DFT results

Compound	Symmetry	Case	Method	Remark	Result
scheelite-type calcium molybdate	I4_1/a, no. 88	+1.6% biaxial strain in (100), no Poisson relaxation	DFT-HSE06	-	CBM effective mass 2.24 m0
Fe5Ge	P-3m1	-0.5% biaxial strain in the (11-20) plane	DFT-r2SCAN	-	magnetization M 2.03 μB/atom
CaTa7O9	P4/mmm	-	DFT-HSE06	without LO-TO splitting	highest-frequency Γ mode without LO–TO splitting 703 cm^-1
ordered CsSrP0.5As0.5	P4mm, no. 99	-2.25% biaxial strain in (001), no Poisson relaxation	DFT-r2SCAN	-	total energy per atom referenced to zero strain 6.537 meV/atom; average of the two in-plane principal stresses (tension taken as positive) -1.125 GPa
Pd9CoSn2	P4/mmm, no. 123	-	SevenNet-0 (machine-learned potential)	-	ΔE_f -0.31 eV atom⁻¹
ScTiPd	P-62m, no. 189	-	DFT-r2SCAN	-	ΔE_f -0.52 eV atom⁻¹
MgMnRu4Ga2	P4/mmm, no. 123	ordered P4/mmm structure with 67% unlike-atom pairs	DFT-PBEsol	-	unit-cell parameter a 4.203 Å; lattice parameter c 6.074 Å; ρ_calc 9.639 g/cc; avg. NN distance r_NN 2.575 Å
Na2Zn7Al	P-4m2	-	DFT-r2SCAN	-	density of states within about 0.2 eV of the Fermi energy 0.438 states/eV per atom
ordered Cd0.5Zn0.5Se0.25Te0.75	Pmm2, no. 25	-	PET-OMat-S+D3(BJ) (machine-learned potential)	-	mean atomic volume 29.8 Å^3/atom
Rb2Al2As2O	C2/m	-	DFT-HSE06	-	mean atomic volume 24.4 Å^3/atom
Pb3HfTi2O9	P4/mmm, no. 123	pressurized to 1.5 GPa	DFT-HSE06	-	theoretical band gap E_g 2.72 eV
Sr4AuAg3	Pmm2	on the lattice of Sr4AuZn3	HSE12	-	theoretical band gap E_g 0.00 eV
Pb2TiO3F2	P4/nmm, no. 129	-	DFT-HSE06	doubtful: two programs disagree under PBEsol	hole conductivity effective mass (directional harmonic mean) 1.020 m0
LuRhH6	R-3m	-	MS0	-	ΔE_f -0.39 eV atom⁻¹
Ba2SrY3Ag3Sn3	Imm2	-	DFT-r2SCAN	-	unit-cell parameter a 5.499 Å; cell parameter along the b axis 16.56 Å; lattice parameter c 7.779 Å; ρ_calc 6.135 g/cc; avg. NN distance r_NN 3.298 Å; minimum first-shell distance around Sr 3.234 Å
NbPt6Sn	P4/mmm, no. 123	-	PET-OMat-S (machine-learned potential)	-	Hill-averaged shear modulus G_H 62.23 GPa; VRH-averaged elastic modulus E 169.6 GPa; C11 288.0 GPa; C12 170.0 GPa; C13 165.5 GPa; C33 274.0 GPa
Li2MgBr4	Cmmm, no. 65	uniaxial strain ∥ [010]: -0.8%	SevenNet-0 (machine-learned potential)	-	total energy per atom referenced to zero strain 0.094 meV/atom; uniaxial stress (+ tensile, − compressive) -0.157 GPa
NiAg3Al3	R3m, no. 160	-	EAM (force field)	-	mean atomic volume 16.1 Å^3/atom
Fe3CoSi4	R3	-	DFT-PBEsol	-	density of states within about 0.2 eV of the Fermi energy 0.804 states/eV per atom; spin polarization ratio near the Fermi energy 13.43 %; Hill-averaged shear modulus G_H 131.6 GPa; VRH-averaged elastic modulus E 330.8 GPa; C11 406.5 GPa; C12 142.1 GPa
CsNa2VO4	I-42m, no. 121	-	DFT-PBEsol	-	mean atomic volume 16.6 Å^3/atom
PuNi5	P6/mmm, no. 191	+0.5% biaxial strain parallel to (0001)	DFT (LDA)	-	magnetization M 0.52 μB/atom
SrAuPb2Ge	I4mm	-	DFT-PBEsol	-	density of states within about 0.2 eV of the Fermi energy 0.401 states/eV per atom
Mg2LaBiO6	R3, no. 146	-	DFT-PBEsol	-	C13 59.40 GPa; C33 150.0 GPa; C44 58.02 GPa; ν_H 0.270; longitudinal acoustic velocity (polycrystalline average) 5.372 km/s; polycrystalline transverse sound velocity 3.015 km/s
ordered Hf0.8Ti0.2Se1.6Te0.4	P3m1, no. 156	-	PET-OMAD-S (machine-learned potential)	doubtful: it includes the strain energy of another functional's geometry	ΔE_f -1.17 eV atom⁻¹
MoCo4Pt	F-43m, no. 216	-	MACE-MPA-0 (machine-learned potential)	-	longitudinal acoustic velocity (polycrystalline average) 5.428 km/s; polycrystalline transverse sound velocity 2.919 km/s; θ_D from the mean sound velocity 423.2 K
Ti3Ru	Fm-3m, no. 225	-	vdW-DF-cx	-	theoretical band gap E_g 0.00 eV
Ta7Co	Im-3m, no. 229	-	PET-OMat-S (machine-learned potential)	-	Hill-averaged shear modulus G_H 44.79 GPa; VRH-averaged elastic modulus E 124.6 GPa; C11 257.7 GPa; C12 155.9 GPa; C44 41.14 GPa; ν_H 0.391
wurtzite InSb	P63mc	-2.4% uniaxial strain along [0001]	DFT (LDA)	-	total energy per atom referenced to zero strain 5.455 meV/atom; uniaxial stress (+ tensile, − compressive) -1.879 GPa
C6H8P2	P2_1/c, no. 14	-	TASK	-	CBM effective mass 0.50 m0
Y2CoPd3	R-3m, no. 166	-	DFT (LDA)	-	magnetization M 0.15 μB/atom
Nb3SnS5Se3	P3m1	at 1 GPa	vdW-DF2	-	density of states within about 0.4 eV of the Fermi energy 0.525 states/eV per atom
CaPdGa	P2_1/c, no. 14	+3% biaxial strain parallel to (100)	DFT-r2SCAN	-	density of states within about 0.4 eV of the Fermi energy 0.381 states/eV per atom; total energy per atom referenced to zero strain 8.233 meV/atom; average of the two in-plane principal stresses (tension taken as positive) 2.024 GPa